Computed values

InGaZnO₄ (amorphous), In atom (neighbours O at 2.07, 2.12, 2.13, 2.14 and 2.36 Å; nearest metal Zn at 3.20 Å; 2.57 Å from the defect) at an O vacancy (charge +2; the missing O was bonded to 1 In, 1 Ga and 1 Zn; nearest metals Zn at 2.3 Å, In at 2.6 Å, Ga at 2.7 Å, Zn at 3.2 Å and In at 3.4 Å) / HSE06 ΔSCF on r2SCAN geometries (remark: not checked against measurements; a learned potential made the glass; without the cell's charged background, about 0.2 eV higher per unit of positive charge) / ΔBE(In 3d) relative to the In mean in the defect-free film 0.23 eV